Calculated properties

reactant complex of the gas-phase abstraction Ni(dmap)2 + OH → Ni(CH3N(CH3)CH2CH(CH2)O)(dmap) + H2O, doublet; dmap: 1-dimethylamino-2-propoxide
functional: ωB97X-D3(BJ)
d(C–H) for the bond broken by the reaction: 1.10 Å
C-H Mayer bond order (bond broken by the reaction): 0.96
d(O–H) for the bond formed by the reaction: 3.39 Å
Mayer bond order for the oxygen–hydrogen bond established in the course of the reaction: 0.00

gaseous CH2BrI, name: bromoiodomethane
functional: ωB97X-D3(BJ)
carbon–hydrogen distance (centre to ligand): 1.084 Å
internuclear separation R(C–Br): 1.917 Å
internuclear separation R(C–I): 2.112 Å
bond angle ∠(Br–C–H): 108 deg
bond angle ∠(Br–C–I): 113 deg
H–C–H angle: 111 deg

transition state of the gas-phase abstraction Cu(iPr-amd) + CH3 → Cu(CH3CH(CH2)NC(CH3)NCH(CH3)CH3) + CH4, doublet path; iPr-amd: N,N'-diisopropylacetamidinate
functional: ωB97X-D3(BJ)
C-H distance (breaking bond): 1.41 Å
bond order (Mayer) of the C–H bond undergoing cleavage: 0.49
bond-forming C···H distance: 1.36 Å
Mayer bond order of the developing carbon–hydrogen bond: 0.51

gaseous (CH3)3CNH2
functional: PBE0-D3(BJ)
distance between bonded C and H atoms: 1.09 Å
shortest C-C interatomic distance: 1.520 Å
longest carbon-carbon bond length: 1.53 Å
distance between bonded C and N atoms: 1.46 Å
distance between bonded N and H atoms: 1.01 Å

transition state of the gas-phase abstraction Ru(PhEt)(chd) + H → Ru(cyclo[C(CHCH3)CHCHCHCHCH])(chd) + H2, doublet path; PhEt: ethylbenzene, chd: 1,3-cyclohexadiene
functional: ωB97X-D3(BJ)
C-H distance (breaking bond): 1.30 Å
bond order (Mayer) of the C–H bond undergoing cleavage: 0.52
incipient H–H bond length: 0.99 Å
Mayer BO (H-H, forming): 0.45

Al(C2H5)3···OH pre-reaction complex for gas-phase abstraction leading to Al(CH3CH)(C2H5)2 + H2O, doublet
functional: ωB97X-D3(BJ)
d(C–H) for the bond broken by the reaction: 1.10 Å
C-H Mayer bond order (bond broken by the reaction): 0.93
d(O–H) for the bond formed by the reaction: 3.04 Å
Mayer bond order for the oxygen–hydrogen bond established in the course of the reaction: 0.00

transition state of the gas-phase oxidative addition RhCp + CH4 → RhH(CH3)Cp, triplet path, step 2 of 2
functional: ωB97X-D3(BJ)
d(C–H) for the bond broken by the reaction: 2.01 Å
C-H Mayer bond order (bond broken by the reaction): 0.19
d(Rh–C) for the bond formed by the reaction: 2.06 Å
Mayer bond order for the rhodium–carbon bond established in the course of the reaction: 0.92
d(Rh–H) for the bond formed by the reaction: 1.55 Å
Mayer bond order for the rhodium–hydrogen bond established in the course of the reaction: 0.78

gas-phase abstraction Cu(iPr-amd) + CH3 → Cu(CH3CH(CH2)NC(CH3)NCH(CH3)CH3) + CH4, iPr-amd: N,N'-diisopropylacetamidinate
functional: ωB97X-D3(BJ)
bond length r(C–H) (reactant 1, reacting bond): 1.10 Å
Mayer bond order of the reacting C-H bond in the first reactant: 0.97
Hirshfeld atomic charge on copper in reactant 1: 0.36 e
Hirshfeld (stockholder) charge on the carbon atom at the site of reaction in the first reactant: -0.13 e

gaseous CHBrI⁺, singlet, cation of: bromoiodomethyl radical
functional: ωB97X-D3(BJ)
internuclear separation R(C–H): 1.088 Å
internuclear separation R(C–Br): 1.777 Å
internuclear separation R(C–I): 1.966 Å
bond angle ∠(Br–C–H): 117 deg
bond angle ∠(Br–C–I): 125 deg
bond angle ∠(H–C–I): 118 deg

abstraction TS for AlH(CH3)2(g) + OH(g) → AlH(CH2)(CH3)(g) + H2O(g), doublet path
functional: ωB97X-D3(BJ)
C-H distance (breaking bond): 1.43 Å
bond order (Mayer) of the C–H bond undergoing cleavage: 0.45
bond-forming O···H distance: 1.23 Å
Mayer bond order of the developing oxygen–hydrogen bond: 0.45

transition state of the gas-phase abstraction Ru(C6H6)(chd) + NH2 → Ru(cyclo[CH2CHCHCHCHCH])(C6H6) + NH3, doublet path; chd: 1,3-cyclohexadiene
functional: ωB97X-D3(BJ)
C-H distance (breaking bond): 1.24 Å
bond order (Mayer) of the C–H bond undergoing cleavage: 0.62
bond-forming N···H distance: 1.39 Å
Mayer bond order of the developing nitrogen–hydrogen bond: 0.43

reactant complex of the gas-phase abstraction Al(CH3CH(CH3)O)(CH3)2 + CH3 → Al(CH3C(CH3)O)(CH3)2 + CH4, doublet
functional: ωB97X-D3(BJ)
d(C–H) for the bond broken by the reaction: 1.11 Å
C-H Mayer bond order (bond broken by the reaction): 0.92
d(C–H) for the bond formed by the reaction: 3.42 Å
Mayer bond order for the carbon–hydrogen bond established in the course of the reaction: 0.00

product complex of the gas-phase abstraction Ni(tmeda)Cl2 + OH → Ni(CH3N(CH3)CH2CHN(CH3)CH3)Cl2 + H2O, doublet; tmeda: tetramethylethylenediamine
functional: ωB97X-V
remark: spin-contaminated
d(C–H) for the bond broken by the reaction: 3.88 Å
C-H Mayer bond order (bond broken by the reaction): 0.00
d(O–H) for the bond formed by the reaction: 0.97 Å
Mayer bond order for the oxygen–hydrogen bond established in the course of the reaction: 0.95

bimolecular gas-phase abstraction step CH3 + Zn(C2H5)2 → CH4 + Zn(CH3CH)(C2H5)
functional: ωB97X-D3(BJ)
bond length r(C–H) (reactant 1, reacting bond): 1.11 Å
Mayer bond order of the reacting C-H bond in the first reactant: 0.94
Hirshfeld atomic charge on zinc in reactant 1: 0.48 e
Hirshfeld (stockholder) charge on the carbon atom at the site of reaction in the first reactant: -0.26 e

reactant complex of the gas-phase abstraction Ir(EtCp)(cod) + H → Ir(cyclo[C(CHCH3)CHCHCHCH])(cod) + H2, doublet; cod: 1,5-cyclooctadiene
functional: ωB97X-D3(BJ)
d(C–H) for the bond broken by the reaction: 1.10 Å
C-H Mayer bond order (bond broken by the reaction): 0.94
internuclear distance R(H–H) of the bond created by the reaction: 3.09 Å
bond order (Mayer) of the H-H bond created by the reaction: 0.00

gaseous C6H6
functional: PBE0-D3(BJ)
distance between bonded C and H atoms: 1.08 Å
C-C distance: 1.39 Å